BaAsF [C2/m], (010) surface, 6.7 Å film | r2SCAN | electron affinity 2.0 eV